DFT results

| Formula | Space group | Theory | First-neighbor distance r(Sm–O) [angstrom] | First-neighbor distance r(Sm–I) [angstrom] |
|---|---|---|---|---|
| SmOI | P4/nmm | r²SCAN+rVV10 | 2.30 | 3.40 |